DFT results

DFT (LDA) run on ordered Sc0.5Al0.5N (C2/m), +0.8% equibiaxial strain in (010) finished: energy relative to the unstrained cell = 2.131 meV/atom, mean in-plane stress, positive in tension = 4.339 GPa
DFT-PBEsol run on PbCsBr2I (P4/mmm), +1.6% strain along the [110] axis, no transverse cell relaxation (remark: doubtful: the k-mesh, or the interpolation on it, may be too coarse) finished: mean electronic relative permittivity = 4.510, long-wavelength refractive index (mean over directions) = 2.124
PBE+U run on Eu5Re3Zn2 (I213) finished: magnetic moment = 3.1 μB/atom
PBE+U run on ordered Na0.5Li0.5MnO2 (Imma) finished: largest spin moment on one atom = 4.280 μB
DFT (LDA) run on MnP-type NiSi (Pnma) finished: density of states within about 0.2 eV of the Fermi level = 0.255 states/eV per atom
vdW-DF-cx run on NiCoSi4 (R-3m), under uniaxial strain of -1.6% in the [0001] direction finished: density of states within about 0.4 eV of the Fermi level = 0.216 states/eV per atom
PET-MAD-S 1.6+D3(BJ) (machine-learned potential) run on In2PSb (R3m) finished: formation energy = -0.2 eV/atom
DFT (LDA) run on Sn2Mn3V3 (Pm), at 7.5 GPa (remark: doubtful) finished: magnetic moment = 0.4 μB/atom